Calculated properties

## gas-phase reaction La(triaz)3 → La(triaz)2 + triaz, triaz: 1,3-diisopropyltriazenido
a collision-limit estimate on PBE0-D3(BJ) results
remark: not checked against measurements; the functionals disagree widely
upper-bound log10 k(p→∞) at 200 °C, with k in s⁻¹: -25.1
upper-bound log10 k(p→∞) at 300 °C, with k in s⁻¹: -16.9
upper-bound log10 k(p→∞) at 400 °C, with k in s⁻¹: -11.2

## gas-phase reaction GeH3 → GeH2 + H
a collision-limit estimate on CCSD(T)//PBE0-D3(BJ) results
remark: not checked against measurements
upper-bound log10 k(p→∞) at 200 °C, with k in s⁻¹: -10.3
upper-bound log10 k(p→∞) at 300 °C, with k in s⁻¹: -5.7
upper-bound log10 k(p→∞) at 400 °C, with k in s⁻¹: -2.4

## gas-phase reaction VCl3Br → VCl3 + Br
a collision-limit estimate on CCSD(T)//PBE0-D3(BJ) results
remark: not checked against measurements; the program warned about an electronic state
upper-bound log10 k(p→∞) at 200 °C, with k in s⁻¹: -11.5
upper-bound log10 k(p→∞) at 300 °C, with k in s⁻¹: -6.6
upper-bound log10 k(p→∞) at 400 °C, with k in s⁻¹: -3.1

## gas-phase reaction SiF3(SH) → SiF3 + SH
a collision-limit estimate on CCSD(T)//PBE0-D3(BJ) results
remark: not checked against measurements
upper-bound log10 k(p→∞) at 200 °C, with k in s⁻¹: -26.8
upper-bound log10 k(p→∞) at 300 °C, with k in s⁻¹: -19.1
upper-bound log10 k(p→∞) at 400 °C, with k in s⁻¹: -13.7

## gas-phase reaction SnF4(C2H4) → SnF4 + C2H4
a collision-limit estimate on PBE0-D3(BJ) results
remark: not checked against measurements; a ligand is only loosely held; at the collision or kT/h limit
upper-bound log10 k(p→∞) at 300 °C, with k in s⁻¹: 13.1

## gas-phase reaction [Mg(CF3)2]2 → 2 Mg(CF3)2
a collision-limit estimate on r2SCAN-D4//PBE0-D3(BJ) results
remark: not checked against measurements; a species has a lower, rearranged form
upper-bound log10 k(p→∞) at 200 °C, with k in s⁻¹: -3.4
upper-bound log10 k(p→∞) at 300 °C, with k in s⁻¹: 0.5
upper-bound log10 k(p→∞) at 400 °C, with k in s⁻¹: 3.1

## gas-phase reaction RhCp(CO)(PH3) → RhCp(PH3) + CO
a collision-limit estimate on ωB97M(2)//PBE0-D3(BJ) results
remark: not checked against measurements; a species has a lower, rearranged form
upper-bound log10 k(p→∞) at 200 °C, with k in s⁻¹: -9.5
upper-bound log10 k(p→∞) at 300 °C, with k in s⁻¹: -4.6
upper-bound log10 k(p→∞) at 400 °C, with k in s⁻¹: -1.2

## gas-phase reaction Ag(NEtMe) → Ag + NEtMe
a collision-limit estimate on ωB97M-V//PBE0-D3(BJ) results
remark: not checked against measurements
upper-bound log10 k(p→∞) at 200 °C, with k in s⁻¹: 3.0
upper-bound log10 k(p→∞) at 300 °C, with k in s⁻¹: 5.3
upper-bound log10 k(p→∞) at 400 °C, with k in s⁻¹: 6.9

## gas-phase reaction NbF5(NCMe) → NbF5 + MeCN, NCMe: acetonitrile
a collision-limit estimate on r2SCAN-D4//PBE0-D3(BJ) results
remark: not checked against measurements
upper-bound log10 k(p→∞) at 200 °C, with k in s⁻¹: 8.9
upper-bound log10 k(p→∞) at 300 °C, with k in s⁻¹: 10.4
upper-bound log10 k(p→∞) at 400 °C, with k in s⁻¹: 11.4

## gas-phase reaction SnMe3(SiCl3) → SnMe3 + SiCl3
a collision-limit estimate on ωB97M-V//PBE0-D3(BJ) results
remark: not checked against measurements
upper-bound log10 k(p→∞) at 200 °C, with k in s⁻¹: -13.3
upper-bound log10 k(p→∞) at 300 °C, with k in s⁻¹: -7.6
upper-bound log10 k(p→∞) at 400 °C, with k in s⁻¹: -3.5

## the gas-phase reaction Zr(MeCp)I3 → Zr(MeCp)I2 + I
a collision-limit estimate on ωB97M(2)//PBE0-D3(BJ) results
remark: not checked against measurements
upper-bound log10 k(p→∞) at 200 °C, with k in s⁻¹: -17.7
upper-bound log10 k(p→∞) at 300 °C, with k in s⁻¹: -11.6
upper-bound log10 k(p→∞) at 400 °C, with k in s⁻¹: -7.3

## gas-phase reaction Ir(iPr-fmd)3 → Ir(iPr-fmd)2 + iPr-fmd, iPr-fmd: N,N'-diisopropylformamidinato
a collision-limit estimate on ωB97M(2)//PBE0-D3(BJ) results
remark: not checked against measurements
upper-bound log10 k(p→∞) at 200 °C, with k in s⁻¹: -10.7
upper-bound log10 k(p→∞) at 300 °C, with k in s⁻¹: -4.9
upper-bound log10 k(p→∞) at 400 °C, with k in s⁻¹: -0.8

## the gas-phase reaction PbF2 → PbF + F
a collision-limit estimate on PBE0-D3(BJ) results
remark: not checked against measurements; spin-orbit coupling is treated only roughly
upper-bound log10 k(p→∞) at 200 °C, with k in s⁻¹: -30.3
upper-bound log10 k(p→∞) at 300 °C, with k in s⁻¹: -22.2
upper-bound log10 k(p→∞) at 400 °C, with k in s⁻¹: -16.5

## gas-phase reaction InMe2(OAc) → InMe2 + OAc
a collision-limit estimate on PBE0-D3(BJ) results
remark: not checked against measurements
upper-bound log10 k(p→∞) at 200 °C, with k in s⁻¹: -27.5
upper-bound log10 k(p→∞) at 300 °C, with k in s⁻¹: -19.3
upper-bound log10 k(p→∞) at 400 °C, with k in s⁻¹: -13.6

## gas-phase reaction HfF4(NMe3) → HfF4 + NMe3
a collision-limit estimate on CCSD(T)//PBE0-D3(BJ) results
remark: not checked against measurements
upper-bound log10 k(p→∞) at 200 °C, with k in s⁻¹: 5.0
upper-bound log10 k(p→∞) at 300 °C, with k in s⁻¹: 7.3
upper-bound log10 k(p→∞) at 400 °C, with k in s⁻¹: 8.9

## the gas-phase reaction ZrH → Zr + H
a collision-limit estimate on PBE0-D3(BJ) results
remark: not checked against measurements; spin-orbit coupling is treated only roughly; a ground state's spin is unsure
upper-bound log10 k(p→∞) at 200 °C, with k in s⁻¹: -15.6
upper-bound log10 k(p→∞) at 300 °C, with k in s⁻¹: -10.3
upper-bound log10 k(p→∞) at 400 °C, with k in s⁻¹: -6.5

## gas-phase reaction CuCl(thf) → CuCl + THF, thf: tetrahydrofuran
a collision-limit estimate on ωB97M(2)//PBE0-D3(BJ) results
remark: not checked against measurements
upper-bound log10 k(p→∞) at 200 °C, with k in s⁻¹: 0.2
upper-bound log10 k(p→∞) at 300 °C, with k in s⁻¹: 3.2
upper-bound log10 k(p→∞) at 400 °C, with k in s⁻¹: 5.3

## gas-phase reaction [Ga(vinyl)Cl2]2 → 2 Ga(vinyl)Cl2
a collision-limit estimate on PBE0-D3(BJ) results
remark: not checked against measurements
upper-bound log10 k(p→∞) at 200 °C, with k in s⁻¹: 9.0
upper-bound log10 k(p→∞) at 300 °C, with k in s⁻¹: 10.8
upper-bound log10 k(p→∞) at 400 °C, with k in s⁻¹: 12.1

## gas-phase reaction PdCl → Pd + Cl
a collision-limit estimate on PBE0-D3(BJ) results
remark: not checked against measurements
upper-bound log10 k(p→∞) at 200 °C, with k in s⁻¹: -17.9
upper-bound log10 k(p→∞) at 300 °C, with k in s⁻¹: -12.3
upper-bound log10 k(p→∞) at 400 °C, with k in s⁻¹: -8.4

## gas-phase reaction Co(CO)2(NO)(NCMe) → Co(CO)(NO)(NCMe) + CO, NCMe: acetonitrile
a collision-limit estimate on PBE0-D3(BJ) results
remark: not checked against measurements; the functionals disagree widely
upper-bound log10 k(p→∞) at 200 °C, with k in s⁻¹: 4.9
upper-bound log10 k(p→∞) at 300 °C, with k in s⁻¹: 7.3
upper-bound log10 k(p→∞) at 400 °C, with k in s⁻¹: 8.9

## the gas-phase reaction TeCl(NiPr2) → TeCl + NiPr2
a collision-limit estimate on CCSD(T)//PBE0-D3(BJ) results
remark: not checked against measurements; spin-orbit coupling is treated only roughly
upper-bound log10 k(p→∞) at 200 °C, with k in s⁻¹: -3.2
upper-bound log10 k(p→∞) at 300 °C, with k in s⁻¹: 0.7
upper-bound log10 k(p→∞) at 400 °C, with k in s⁻¹: 3.4

## gas-phase reaction Si(CH2tBu)(NMe2)3 → Si(NMe2)3 + CH2tBu
a collision-limit estimate on PBE0-D3(BJ) results
remark: not checked against measurements
upper-bound log10 k(p→∞) at 200 °C, with k in s⁻¹: -16.5
upper-bound log10 k(p→∞) at 300 °C, with k in s⁻¹: -9.8
upper-bound log10 k(p→∞) at 400 °C, with k in s⁻¹: -5.1

## the gas-phase reaction Zr(OMe)4(NMe3) → Zr(OMe)4 + NMe3
a collision-limit estimate on ωB97M-V//PBE0-D3(BJ) results
remark: not checked against measurements
upper-bound log10 k(p→∞) at 200 °C, with k in s⁻¹: 9.2
upper-bound log10 k(p→∞) at 300 °C, with k in s⁻¹: 10.5
upper-bound log10 k(p→∞) at 400 °C, with k in s⁻¹: 11.5

## gas-phase reaction Sn(SiMe3)4 → Sn(SiMe3)3 + SiMe3
a collision-limit estimate on PBE0-D3(BJ) results
remark: not checked against measurements
upper-bound log10 k(p→∞) at 200 °C, with k in s⁻¹: -9.5
upper-bound log10 k(p→∞) at 300 °C, with k in s⁻¹: -4.2
upper-bound log10 k(p→∞) at 400 °C, with k in s⁻¹: -0.4

## gas-phase reaction Rh(MeCp)(C2H4)2 → Rh(C2H4)2 + MeCp
a collision-limit estimate on ωB97M-V//PBE0-D3(BJ) results
remark: not checked against measurements; unsure, as CCSD(T) disagrees
upper-bound log10 k(p→∞) at 200 °C, with k in s⁻¹: -15.0
upper-bound log10 k(p→∞) at 300 °C, with k in s⁻¹: -8.8
upper-bound log10 k(p→∞) at 400 °C, with k in s⁻¹: -4.5

## gas-phase reaction [AlH2F]2 → 2 AlH2F
a collision-limit estimate on CCSD(T)//PBE0-D3(BJ) results
remark: not checked against measurements
upper-bound log10 k(p→∞) at 200 °C, with k in s⁻¹: -1.6
upper-bound log10 k(p→∞) at 300 °C, with k in s⁻¹: 1.8
upper-bound log10 k(p→∞) at 400 °C, with k in s⁻¹: 4.2

## gas-phase reaction WO3 → WO2 + O
a collision-limit estimate on ωB97M-V//PBE0-D3(BJ) results
remark: not checked against measurements; spin-contaminated
upper-bound log10 k(p→∞) at 200 °C, with k in s⁻¹: -45.9
upper-bound log10 k(p→∞) at 300 °C, with k in s⁻¹: -34.8
upper-bound log10 k(p→∞) at 400 °C, with k in s⁻¹: -27.1

## gas-phase reaction SeMeCl → SeMe + Cl
a collision-limit estimate on ωB97M(2)//PBE0-D3(BJ) results
remark: not checked against measurements
upper-bound log10 k(p→∞) at 200 °C, with k in s⁻¹: -12.5
upper-bound log10 k(p→∞) at 300 °C, with k in s⁻¹: -7.5
upper-bound log10 k(p→∞) at 400 °C, with k in s⁻¹: -4.0

## the gas-phase reaction CuF → Cu + F
a collision-limit estimate on ωB97M-V//PBE0-D3(BJ) results
remark: not checked against measurements
upper-bound log10 k(p→∞) at 200 °C, with k in s⁻¹: -30.5
upper-bound log10 k(p→∞) at 300 °C, with k in s⁻¹: -22.6
upper-bound log10 k(p→∞) at 400 °C, with k in s⁻¹: -17.0

## gas-phase reaction FeF2 → FeF + F
a collision-limit estimate on PBE0-D3(BJ) results
remark: not checked against measurements; a ground state's spin is unsure
upper-bound log10 k(p→∞) at 200 °C, with k in s⁻¹: -43.0
upper-bound log10 k(p→∞) at 300 °C, with k in s⁻¹: -32.5
upper-bound log10 k(p→∞) at 400 °C, with k in s⁻¹: -25.2

## gas-phase reaction Al(nacnac)3 → Al(nacnac)2 + nacnac, nacnac: N,N'-dimethyl-2,4-pentanediiminato
a collision-limit estimate on PBE0-D3(BJ) results
remark: not checked against measurements
upper-bound log10 k(p→∞) at 200 °C, with k in s⁻¹: -9.0
upper-bound log10 k(p→∞) at 300 °C, with k in s⁻¹: -3.4
upper-bound log10 k(p→∞) at 400 °C, with k in s⁻¹: 0.6

## gas-phase reaction GeCl3(SMe) → GeCl3 + SMe
a collision-limit estimate on ωB97M(2)//PBE0-D3(BJ) results
remark: not checked against measurements
upper-bound log10 k(p→∞) at 200 °C, with k in s⁻¹: -14.9
upper-bound log10 k(p→∞) at 300 °C, with k in s⁻¹: -9.0
upper-bound log10 k(p→∞) at 400 °C, with k in s⁻¹: -4.9